First-principles data

## beta-gallium oxide in C2/m, Li$_{\mathrm{Ga}}$–S$_{\mathrm{O}}$ complex, charge +1, spin 1/2, on the Ga site with 4 O at a mean 1.84 Å and the O site with 3 Ga at a mean 1.91 Å, about C1 symmetry, nucleus: S with 1 O at 1.59 Å, 1 Ga at 2.38 Å and 1 Li at 2.47 Å, part of the defect and with the most spin
DD-PBE0 on HSE06 geometries results
remark: this charge is never the stable one; the isotropic part lacks core polarization
³³S hfcc a$_{iso}$: 33.4 MHz
b(³³S) [A∥ = a + 2b]: 74.0 MHz